Task: estimate the scalar-relativistic r²SCAN result for the F–Zn pair (neutral atoms, isolated) (lowest electronic state found, head-on collision, vs. center-of-mass energy) (remark: not checked against measurements).
Answer: internuclear separation at closest approach for E = 1000 eV 0.403 angstrom and internuclear separation at closest approach for E = 3000 eV 0.2607 angstrom

Task: estimate the r²SCAN+rVV10 result for rock salt Ga0.75Sc0.25N with B on 8.33% of the cation sites (stress-free, one quasi-random Ga32Sc12B4N48 cell) (remark: not checked against measurements).
Answer: a lattice parameter 4.346 angstrom

Q: What does TASK on r²SCAN geometries give for 3C-SiC (F-43m) with Sb on 1.56% of the C sites (7.6×10²⁰ cm⁻³) (periodic array of neutral dopants, at the undoped r2SCAN lattice, no spin-orbit coupling) (remark: not checked against measurements)?
A: The folding-corrected band slope dE/dk at the Fermi surface relative to the undoped band's is 1.01, the fraction of spectral weight remaining in the unfolded band at the Fermi surface (FS) is 82 %, the projection of the band onto Sb atoms at the Fermi surface is 3.5 % and the projected weight of the undoped band on the atom to be replaced, at the Fermi surface is 0.4 %.

Q: What does hybrid DFT (HSE06) give for an Os-for-Ga substitution in β-Ga2O3 (most stable geometry for each charge state) (remark: the supercell may bias an open shell's anisotropy; not checked against measurements)?
A: The change in charged-state formation energy at E_F = VBM, q = +1, hydrostatic ΔV/V = -1.5% is 57 meV, the change in charged-state formation energy at E_F = VBM, q = +1, hydrostatic ΔV/V = +1.5% is -55 meV, the strain-induced shift in formation energy under -2% in-plane biaxial strain on (001), q = +1, E_F = E_VBM is 122 meV, the strain-induced shift in formation energy under +2% in-plane biaxial strain on (001), q = +1, E_F = E_VBM is -34 meV, the formation energy relative to the unstrained crystal at -1% strain under [100] uniaxial stress, charge +1, Fermi energy at the valence band edge is -7 meV and the formation energy relative to the unstrained crystal at +1% strain under [100] uniaxial stress, charge +1, Fermi energy at the valence band edge is 9 meV.

Task: estimate the CCSD(T)//ωB97X-D3(BJ) result for the gas-phase dissociative electron attachment e⁻ + SiH2Me2 → SiH2Me⁻ + CH3 (remark: not checked against measurements).
Answer: thermochemical onset at 0 K 2.69 eV

Q: What does HSE06 on r²SCAN+rVV10 geometries give for polar orthorhombic (Pca21) ZrO2 with Sc on 6.25% of the cation sites and Ta on 6.25% of the cation sites (stress-free, one quasi-random Zr28Sc2Ta2O64 cell, uniform polarization reversal with the polar and spacer layers swapping roles) (remark: not checked against measurements; may be too low, as this method's own top may lie elsewhere; another path to the same state is lower)?
A: The polarization reversal barrier is 40.7 meV per formula unit.

Q: What does DFT (r2SCAN) give for a Zn atom (bonded to 3 O; 2.96 Å from the defect) at interstitial H (charge -1; as a hydroxyl; nearest metals Ga at 2.5 Å, In at 2.7 Å, Zn at 3.0 Å, In at 3.4 Å and In at 3.5 Å) in a-InGaZnO4 (cooling rate 270 K/ps) (remark: such values missed their lab check; a learned potential made the glass; it may ionize in a larger cell; metals trap two of the electrons, and in HSE06 such forms are almost never as stable as charge +1)?
A: The ⁶⁷Zn NMR quadrupolar coupling parameter C_Q is 49.7 MHz and the quadrupole asymmetry parameter η is 0.23.

Q: What does r²SCAN-D4//PBE0-D3(BJ) give for the gas-phase reaction AlH(CH3)F → Al(CH3)F + H (remark: not checked against measurements)?
A: The ΔH_298K of reaction is 337.9 kJ/mol.

Task: estimate the HSE06-D3(BJ)//r²SCAN+rVV10 result for the reaction [C4H10O3P]* + Ru(PhEt)(Et-chd) → [C4H10O3P]Ru(PhEt)* + Et-chd (Ru(PhEt)(Et-chd) = (1-ethyl-1,4-cyclohexadiene)(ethylbenzene)ruthenium) at a full inhibitor layer of butylphosphonic acid (bound by BuPO3H2 + OH* → PC4H10O3* + H2O; 3.4 per nm²) on OH-terminated amorphous SiO2 (4.1 OH nm⁻²) (supercell area of 1.45 nm²) (remark: not checked against measurements; one patch of a glass that a learned potential made; the slab has a lower form).
Answer: reaction energy including product desorption, relative to the separated reactants 2.65 eV

Task: estimate the optB88-vdW//r²SCAN+rVV10 result for the reaction MoO2Cl2 → MoO2Cl* + Cl* at a full inhibitor layer of butylamine (bound by BuNH2 → C4H10N* + ½ H2; 5.9 per nm²) on pristine Mo(110) (supercell area of 1.54 nm²) (remark: not checked against measurements; the inhibitors move aside, over an unknown barrier).
Answer: ΔE_r for forming the adsorbed products from the non-interacting reactants -2.30 eV

Task: estimate the PBE0-D3(BJ)//ωB97X-D3(BJ) result for gaseous SF3 (name: sulfur trifluoride).
Answer: adiabatic ionization energy 8.45 eV

Task: estimate the r²SCAN+rVV10 result for the reaction B-N + HF → B-F + H-N of one molecule with one B-N bond in sp²-bonded amorphous BN (transition state at one 1.46 Å bond chosen for its low TS energy, attacked B coordinated by 3 N, leaving N by 3 B at 95° and 139° to that bond) (remark: the glass is a bond-switching model; the highest of 2 saddles).
Answer: r(B_attacked–N_leaving) 1.52 angstrom, B···F separation of the attacked centre and the guest molecule's F 2.80 angstrom, F(molecule)–H(transferred) distance 1.07 angstrom and d(N_leaving–H_transferred) 1.43 angstrom

Task: estimate the rev-vdW-DF2 result for B33 ZrAl.
Answer: harmonic formation enthalpy at 298 K -0.469 eV/atom

Q: What does RPBE//rev-vdW-DF2 give for the cleavage of adsorbed SiH2F2 into adsorbed SiHF2 and one H adatom on the Si-terminated (021) face of TiSi2 in the C49 structure (lattice constants ordered a < c < b)?
A: The saddle-point energy with respect to the gaseous reactant is 0.49 eV.

Task: estimate the ωB97M-V//ωB97X-D3(BJ) result for the gas-phase ion-pair formation e⁻ + RhMe(CO)3 → Rh(CO)3⁺ + CH3⁻ + e⁻ (remark: not checked against measurements).
Answer: thermochemical onset at 0 K 9.63 eV

Q: What does harmonic transition-state theory on optB88-vdW//rev-vdW-DF2 give for the dissociation of adsorbed O2 into 2 O adatoms on Si-terminated tetragonal MoSi2(112) at an initial O coverage of 12.1 nm⁻² (A = 1.24 nm²) (remark: the same calculation in rev-vdW-DF2 missed its lab check on clean surfaces' barriers; the surface itself rearranges; it may split as it lands; the layer has a lower arrangement that the search missed; the layer rearranges into a higher form than its reference, and a lower one may exist; may include a further rebuilding of the surface; the path may rise further; only an estimate, as no saddle converged)?
A: The lg(k_fwd/s⁻¹) at 200 °C is 3.7, the lg(k_fwd/s⁻¹) at 300 °C is 5.3 and the lg(k_fwd/s⁻¹) at 400 °C is 6.5.

Task: estimate the harmonic transition-state theory on optB88-vdW//rev-vdW-DF2 result for the reaction MoCp2* → Mo(Cp)* + (Cp)* on Si-terminated Mo3Si(110) (remark: the same calculation in rev-vdW-DF2 missed its lab check on barriers).
Answer: lg(k_fwd/s⁻¹) at 200 °C 12.0, lg(k_fwd/s⁻¹) at 300 °C 12.2, lg(k_fwd/s⁻¹) at 400 °C 12.4 and common logarithm of the rate constant of the back reaction in s⁻¹ per site, at 300 °C and unit coverages 1.4

Q: What does HSE06-D3//r²SCAN+rVV10 give for adsorbed BF3 on Si(111):CH3 with every surface Si site bearing one CH3 (intact molecule, surface coverage 0.87 nm^-2) (remark: not checked against measurements; at best metastable, as a reacted form is lower in r2SCAN+rVV10)?
A: The E_ads (negative for stable adsorption) is -0.16 eV.

Task: estimate the r²SCAN ΔSCF result for an O atom (neighbours Ga at 1.85 Å (which has 4 O), Zn at 1.99 Å (4 O), In at 2.07 Å (4 O); 2.1 Å from the defect) at an O vacancy (charge +2; the missing O was bonded to 2 In and 1 Zn; nearest metals In at 2.5 Å, In at 2.5 Å, Zn at 2.6 Å, Ga at 2.7 Å and Ga at 3.4 Å) in amorphous In-Ga-Zn oxide (In:Ga:Zn = 2:1:1) (remark: not checked against measurements; a learned potential made the glass; without the cell's charged background, about 0.2 eV higher per unit of positive charge).
Answer: E_B(O 1s) − ⟨E_B(O 1s, defect-free film)⟩ 0.65 eV

Q: What does ωB97X-D3(BJ) give for gaseous FeCl(CO)2 (name: dicarbonylchloroiron) (remark: a ground state's spin is unsure)?
A: The q_Hirshfeld(Fe) is 0.21 e, the q_Hirshfeld(Cl) is -0.32 e, the sum of the C and O Hirshfeld charges in each carbonyl ligand is 0.06 e, the Fe Hirshfeld spin population is 2.91, the Cl Hirshfeld spin population is 0.12 and the Hirshfeld spin population on each CO ligand is -0.02.

Q: What does DFT (r2SCAN) give for the niobium adatom on the aluminum-terminated (001) face of D022-type Al3Nb (most stable termination, unreconstructed) (remark: not checked against measurements; its lowest form is Nb on Al's site plus Al adatom; uses lower magnetic states in which it wasn't relaxed; this ideal face wouldn't be stable in equilibrium)?
A: The Vineyard attempt frequency ν* is 2.0 THz and the magnitude of the imaginary barrier frequency is 1.9 THz.

Task: estimate the DFT (r2SCAN) result for an O atom (bonded to 3 In and 1 Ga; to 2 In and 1 Ga without the defect; 1.91 Å from the defect) at interstitial H (charge -1; as a hydroxyl; nearest metals In at 2.4 Å, In at 2.6 Å, In at 2.6 Å, Ga at 2.7 Å and In at 3.0 Å) in amorphous oxide with a metal composition of In:Ga:Zn = 5:1:3 (remark: not checked against measurements; a learned potential made the glass; the structure isn't a minimum in HSE06; it may ionize in a larger cell; metals trap two of the electrons, and in HSE06 such forms are almost never as stable as charge +1; without the cell's charged background, about 0.2 eV higher per unit of positive charge; with the core hole its sign may differ).
Answer: initial-state O 1s core-level binding energy shift relative to the O average in the defect-free film -0.20 eV and ΔE_B(O 1s, initial state) with respect to the same site in the defect-free cell -0.04 eV

Task: estimate the DFT (r2SCAN) result for interstitial oxygen in amorphous indium gallium oxide (In:Ga = 3:1) (at a site where it rests at charge 0 as a peroxide ion, with O bonded to In at 2.12 Å, In at 2.13 Å, In at 2.63 Å, and O bonded to In at 2.16 Å, In at 2.41 Å, In at 2.54 Å) (remark: a learned potential made the glass; not checked against measurements, and a related check on crystals missed; a single hole may be bound too weakly; one site in one model).
Answer: (0/-1) acceptor level below the conduction band 0.07 eV, (-1/-2) double acceptor level below the conduction band 0.78 eV, (0/-1) acceptor level above the valence band 1.17 eV and (-1/-2) double acceptor level above the valence band 0.47 eV

Task: estimate the ωB97M-V/SMD//B3LYP-D4 with no outer waters result for the aqueous conversion of [Fe(CN)4(H2O)2]²⁻ (octahedral, singlet, ligand bound by 4 C) to [Fe(CN)4]²⁻ (tetrahedral, quintet, ligand bound by 4 C) (balanced by liquid water; ligand, in any protonation state: cyanide) (remark: not checked against measurements; a species may have a lower form).
Answer: standard Gibbs energy difference (products − reactants) at 25 °C -12.5 kJ/mol